First-principles data

According to r2SCAN+rVV10, a neutral missing copper atom in CuHg$_{2}$GaSe$_{4}$ (I-42m) (32-atom supercell, referenced to the pure elements) has a defect formation enthalpy ΔH$_{f}$ of 0.6 eV.
At the vdW-DF2 level, a neutral interstitial fluorine atom in InAlPAs (I2$_{1}$2$_{1}$2$_{1}$) (32-atom supercell, referenced to the pure elements) (remark: doubtful: it includes the strain energy of another functional's geometry) shows a defect formation enthalpy ΔH$_{f}$ of -2.1 eV.
According to r2SCAN, germanium-site silicon in LaIr$_{2}$Ge (I4$_{1}$/amd) (12.5% Si substitution) has a DOS near E$_{F}$ (about ±0.4 eV) of 0.373 states/eV per atom.
According to r2SCAN, germanium-site antimony in La$_{3}$GeSe$_{2}$ (C2/m) (1 in every 5 substituted) has a unit-cell parameter a of 7.587 angstrom, a lattice parameter b of 13.14 angstrom, a unit cell dimension c of 4.396 angstrom, a mean dopant-site bond length (CN = 6) of 3.178 angstrom and a per-atom volume change ΔV/V$_{0}$ of 0.845 %.
According to r2SCAN+D3(BJ), La$_{4}$H$_{8}$Br$_{3}$Cl (Pm) has a conduction-band effective mass of 2.48 m_e.
At the PBEsol+U level, Hf substituting for Zr in ZrMoO4 (I41/amd) (1 in 4) shows a net spin magnetisation per cell of 8 μ_B and a largest atomic spin magnetic moment of 1.886 μ_B.
According to PBEsol, MgTiZn (P4/nmm) has an E$_{f}$ of -0.1 eV/atom.
According to r2SCAN, nickel-site cobalt in hexagonal Ni$_{3}$In (1 in every 18 substituted) has a DOS near E$_{F}$ (about ±0.4 eV) of 0.833 states/eV per atom, a spin polarization near the Fermi level of -39.04 %, a net spin magnetisation per cell of 5.655 μ_B and a largest atomic spin magnetic moment of 1.762 μ_B.
At the PBEsol level, the (100) surface of Sc5AsSe5 (C2/m) (17.1 Å film) shows a DOS near E$_{F}$ (about ±0.2 eV) of 0.410 states/eV per atom.
According to PBEsol, cobalt-site iron (8-fold site) in MnCo$_{4}$Ga$_{3}$ (R-3m) (1 in every 16 substituted) has a unit-cell parameter a of 4.002 angstrom, a unit cell dimension c of 19.64 angstrom, a mean dopant-site bond length (CN = 8) of 2.439 angstrom and a per-atom volume change ΔV/V$_{0}$ of -0.065 %.
According to SCAN+rVV10, oxygen-site bromine (site 3 of 3) in double perovskite MgLa$_{2}$TiO$_{6}$ (1 in every 24 substituted) (remark: doubtful) has a net spin magnetisation per cell of 0.241 μ_B and a largest atomic spin magnetic moment of 0.292 μ_B.
At the HSE06 level, vanadium-site lead (6-fold site) in V$_{3}$B$_{2}$ (P4/mbm) (1 in every 18 substituted) shows a DOS near E$_{F}$ (about ±0.4 eV) of 0.266 states/eV per atom.
At the r2SCAN level, In substituting for Zn in MgCdZn2Te4 (Amm2) (1 in 8) shows a calculated largest gap near E$_{F}$ of 1.280 eV and a calculated highest occupied to lowest unoccupied eigenvalue gap of 0.000 eV.
At the PBEsol level, CdHg$_{2}$C$_{3}$N$_{6}$ (C2/m) (remark: doubtful) shows a harmonic mean of the directional hole effective masses of 0.720 m_e.
According to LDA, a neutral interstitial hydrogen atom in Ba$_{2}$F$_{2}$BrI (P4mm) (cell size N$_{atoms}$ = 24) has a net spin magnetisation per cell of 1 μ_B and a largest atomic spin magnetic moment of 0.496 μ_B.
At the PBEsol level, CrNi$_{5}$ (P4/mmm) (remark: without LO-TO splitting) shows a highest Γ-point phonon frequency of 306 cm-1.
At the r2SCAN+D3(BJ)-ATM level, oxygen-site selenium (next to 2 Nb) in tetragonal potassium niobate (1 in every 24 substituted) shows a substitutional energy of 5.5 eV.
At the TPSS level, a freestanding sheet of Pb$_{2}$HgO$_{2}$Cl$_{2}$ (C2/m) (number of layers: 2) shows an EA of 3.3 eV.
At the r2SCAN+SOC level, the Ta$_{5}$Mo$_{2}$ (100) surface (I4/mmm) (thickness t = 4.8 Å) shows an electron work function of 3.7 eV.
At the PBEsol level, Cu$_{2}$AlInS$_{4}$ (C2) shows a median of the energy distribution of optical transitions of 4.926 eV.
According to PBEsol, the CoPd$_{2}$ (100) surface (C2/m) (thickness t = 9.7 Å) has an electron work function of 4.8 eV.
According to PBEsol, TiNb$_{2}$C$_{2}$ (C2/c) has a DOS near E$_{F}$ (about ±0.2 eV) of 0.594 states/eV per atom, a modulus of rigidity (Hill average) of 107.7 GPa, a Hill-averaged Young's modulus of 277.0 GPa, a polycrystalline Poisson's ratio ν (Hill average) of 0.285, a polycrystalline P-wave velocity of 7.264 km s⁻¹ and a polycrystalline transverse sound velocity of 3.981 km s⁻¹.
According to PBEsol+D3(BJ), a neutral missing indium atom (4-fold site) in barium indate (Pmm2) (cell size N$_{atoms}$ = 36) has a largest atomic spin magnetic moment of 0.600 μ_B.
At the LDA level, Sc substituting for Cu in PtCu3 (Pm-3m) (1 in 24) shows a DOS near E$_{F}$ (about ±0.4 eV) of 0.341 states/eV per atom.